Computed values

[HSE06] baddeleyite-type hafnia, Ta(Hf)–S(O), charge 0, spin 1/2, on the O site with 3 Hf at a mean 2.08 Å, about C1 symmetry, nucleus: O with 1 Ta at 2.11 Å and 3 Hf at 2.14 to 2.25 Å, 2.11 Å from the atom with the most spin: isotropic ¹⁷O hyperfine constant A_iso = -0.98 MHz, uniaxial hyperfine constant b of the oxygen-17 nucleus (A∥ = a + 2b) = -6.64 MHz, spin density integrated over the atom's Voronoi cell = 0.057 electrons, local p-channel spin population (PAW-sphere projection) = 0.019 electrons